{"compound": "amorphous mixed oxide of indium, gallium and zinc in the atomic proportions 1:3:6", "system": "O atom (bonded to 2 Ga and 2 Zn; 3.34 Å from the defect) at an O vacancy with one H 2.9 Å away (charge -1; as H on metal; the missing O was bonded to 1 Ga and 2 Zn; the metals nearest to the vacant site are Ga at 1.5 Å, Zn at 1.7 Å, Zn at 1.8 Å, Zn at 2.7 Å and Ga at 3.3 Å)", "method": "HSE06 on r2SCAN geometries", "remark": "such values missed their lab check; a learned potential made the glass; metals trap two of the electrons, and in HSE06 such forms are almost never as stable as charge +1", "NQCC C_Q for ¹⁷O [MHz]": -3.26}
{"compound": "bare (010) face of beta-Ga₂O₃", "system": "surface O atom (bonded to 2 Ga, and to Al of the adsorbate; level with the adsorbate-free surface's top heavy atom) beside reacted AlMe3 (split into C2H6Al (on Ga and O) and CH3 (on Ga)), surface coverage 0.73 nm⁻²", "method": "r2SCAN on r2SCAN+rVV10 geometries", "remark": "the surface is metastable, as it has a lower form; other products may be lower", "Bader charge on O in the ground state [e]": -1.45, "Q_Bader of O (final state, incl. core-hole charge) [e]": -0.86}
{"compound": "amorphous mixed oxide of indium, gallium and zinc in the atomic proportions 10:1:1", "system": "O atom (bonded to 2 In, 1 Ga and 1 Zn; 3.11 Å from the defect) at an O vacancy holding two H (charge 0; as two H on metals; the missing O was bonded to 3 In and 1 Ga; nearest metals Ga at 1.8 Å, In at 2.3 Å, In at 2.4 Å, In at 2.5 Å and In at 3.6 Å)", "method": "r2SCAN meta-GGA", "remark": "not checked against measurements; a learned potential made the glass; includes a lasting rearrangement of the glass; with the core hole its sign may differ", "initial-state O 1s binding energy relative to the average for oxygen in the defect-free film [eV]": 0.59, "initial-state oxygen 1s core-electron binding energy minus that of the same atom without the defect [eV]": -0.39}
{"compound": "perovskite CaTiO3 with 2 Na for Ca and 2 Ta for Ti in 8 formula units", "system": "one quasi-random cell, stress-free, space group P1, pseudocubic axes a ≤ b ≤ c, single domain at 0 K and fixed strain", "method": "DFT (PBEsol)", "remark": "the same calculation in r2SCAN+rVV10 missed its lab check; the perovskite cell's tilts and polarity may come from its cation order; a very soft mode makes the permittivity uncertain along one axis; the cell is polar, so this may be a frozen ferroelectric's response; r2SCAN+rVV10 overestimates undoped CaTiO3's permittivity", "mean static relative permittivity": 182, "static ε_r (E ∥ a)": 266, "static dielectric tensor component ε_bb": 222, "static permittivity ε_c": 57.8}